Computed values

Calculations on α-In2Se3-like monolayer Ga2Se3 (at +2% biaxial strain, uniform polarization reversal at fixed lattice, starting with the fourfold metal below and sixfold above, s is the path length over all atoms) with r²SCAN+rVV10 (remark: not checked against measurements) yield an electrostatic potential step ΔV at path length s = 0.29 Å (upper minus lower vacuum) of -1.19 V, an electrostatic potential step ΔV at path length s = 0.58 Å (upper minus lower vacuum) of -1.08 V, an electrostatic potential step ΔV at path length s = 0.88 Å (upper minus lower vacuum) of -0.91 V, an electrostatic potential step ΔV at path length s = 1.13 Å (upper minus lower vacuum) of -0.73 V, an electrostatic potential step ΔV at path length s = 1.48 Å (upper minus lower vacuum) of -0.50 V and an electrostatic potential step ΔV at path length s = 1.74 Å (upper minus lower vacuum) of -0.35 V.